Calculated properties

Pb2SnTiO6(100) surface [I4/m, tetragonal] (8.5-Å-thick slab) was studied in PBEsol (remark: doubtful: it includes the strain energy of another functional's geometry), where its surface energy equals 1.1 J/m2.

Within PBE, the (10-11) surface of hcp Y [P63/mmc] (8.2 Å film) (remark: doubtful: it includes the strain energy of another functional's geometry) is found to have a surface energy of 1.0 J/m2.

wurtzite lithium bromide(10-10) surface (14.3-Å-thick slab) was studied in PET-MAD-S 1.6+D3(BJ) (machine-learned potential), where its surface energy equals 0.3 J/m2.

Within r2SCAN, AuCuSnBi(11-20) surface [P3m1, trigonal] (4.4-Å-thick slab) (remark: doubtful: it includes the strain energy of another functional's geometry) is found to have a surface energy of 0.5 J/m2.

rock salt indium mononitride(001) surface [Fm-3m, cubic] (16.3-Å-thick slab) was studied in LDA (remark: doubtful: it includes the strain energy of another functional's geometry), where its surface energy equals 1.1 J/m2.

Within PET-MAD-S 1.6 (machine-learned potential), the (010) surface of BiSbSeTe2 [Cm] (6.4 Å film) is found to have a surface energy of 0.4 J/m2.

Within MACE-MPA-0+D3(BJ) (machine-learned potential), cadmium monoantimonide(001) surface [Pbca, orthorhombic] (17.1-Å-thick slab) is found to have a surface energy of 0.5 J/m2.

ordered Ta0.5Nb0.5C(110) surface [P4/mmm, tetragonal] (6.7-Å-thick slab) was studied in PBE (remark: doubtful: it includes the strain energy of another functional's geometry), where its surface energy equals 1.5 J/m2.

Within EAM (force field), CoNi4(001) surface [C2/m, monoclinic] (15.7-Å-thick slab) is found to have a surface energy of 2.1 J/m2.

Within r2SCAN, lithium hexafluorohafnate(10-10) surface [P-31m, trigonal] (12.9-Å-thick slab) (remark: doubtful: it includes the strain energy of another functional's geometry) is found to have a surface energy of 0.4 J/m2.

Within PET-OMAD-S (machine-learned potential), the (11-20) surface of InAlPSb [P3m1] (8.6 Å film) is found to have a surface energy of 0.5 J/m2.

B2 TiZn(110) surface [Pm-3m, cubic] (4.4-Å-thick slab) was studied in PBEsol, where its surface energy equals 2.0 J/m2.

Within MACE-MPA-0 (machine-learned potential), VMn(110) surface [Pm-3m, cubic] (10.2-Å-thick slab) is found to have a surface energy of 2.7 J/m2.

The (100) surface of Al2Cu [C2/m] (8.0 Å film) was studied in EAM (force field), where its surface energy equals 1.4 J/m2.

Within PBE, CuPt-ordered Ga0.5Al0.5As(11-20) surface [R3m, rhombohedral] (6.0-Å-thick slab) (remark: doubtful: it includes the strain energy of another functional's geometry) is found to have a surface energy of 0.7 J/m2.

Within PBE, ScTiCN(11-20) surface [R3m, rhombohedral] (4.7-Å-thick slab) is found to have a surface energy of 3.0 J/m2.